hydroxylated α-cristobalite SiO2(101) (single silanols, 4.9 OH/nm²), band of the bend of OH bonded to Si (mixed with the Si-O stretch of OH bonded to Si; motion of the slab's own bonds; the lower in wavenumber of 2 such; 2 modes per cell) at the reacting site after the step O-SiMe3* + MoO2Cl2 → O-MoO2Cl* + SiMe3Cl (earlier: SiMe3(NMe2) binds at O-H and loses NMe2 as HNMe2), cell area 1.6 nm² by r2SCAN+rVV10 (remark: the product may have lower forms; less sure, as it couples to atoms that were held) => participation of the named motion in the band 60 %